Computed values

baddeleyite-type hafnium oxide, Nb-for-Hf substitution neighboring a vacancy on the O sublattice (Nb_Hf–V_O) by PBE0 -> association energy (positive = bound) for (Nb_Hf-V_O)^+3 formed from Nb_Hf^+1 + V_O^+2 -0.35 eV, association energy (positive = bound) for (Nb_Hf-V_O)^+2 formed from Nb_Hf^+1 + V_O^+1 0.23 eV, association energy (positive = bound) for (Nb_Hf-V_O)^+1 formed from Nb_Hf^0 + V_O^+1 0.47 eV, association energy (positive = bound) for (Nb_Hf-V_O)^0 formed from Nb_Hf^0 + V_O^0 0.61 eV, association energy (positive = bound) for (Nb_Hf-V_O)^-1 formed from Nb_Hf^-1 + V_O^0 0.52 eV, association energy (positive = bound) for (Nb_Hf-V_O)^-2 formed from Nb_Hf^-1 + V_O^-1 0.47 eV